crystal; space group; method; remark; ΔHf [eV atom⁻¹]
NaK3Cs2H4Cl2; C2; PET-MAD-S 1.6+D3(BJ) (machine-learned potential); -; -0.93
Ga2Te2Se; I41md; DFT (PBEsol); -; -0.31
Zr2HfGeO8; P2/m; r2SCAN meta-GGA; -; -3.25
Mn3Pb; Pm-3m; DFT-LDA; "not the ground state; doubtful: it includes the strain energy of another functional's geometry"; 0.94
BaRu2Sn; R-3m; DFT (PBEsol); -; 0.07
BiPbCsI6; P312; PBEsol+D3(BJ); doubtful: it includes the strain energy of another functional's geometry; -1.05
MoFe2AlN; P4/mmm; DFT-LDA; doubtful: it includes the strain energy of another functional's geometry; -0.51
HfCaK2S4; P2/m; PET-OMat-S (machine-learned potential); -; -1.65
Pt2MoW; P4/mmm; r2SCAN meta-GGA; -; -0.23
InAl2Co6Hf3; Immm; r2SCAN meta-GGA; -; -0.45
AlInLa2; Fm-3m; SevenNet-0 (machine-learned potential); -; -0.44
NaHgPS4; I-4; DFT (PBEsol); -; -0.47
Al5P3NSb; R3m; DFT (PBEsol); -; -0.38
Ag2CuCoSr4N2; I4/mmm; r2SCAN meta-GGA; -; -0.40
SbNbO4; P21/c; DFT (PBEsol); -; -2.14
InGa2Sn; Fm-3m; PET-OMAD-S (machine-learned potential); -; 0.05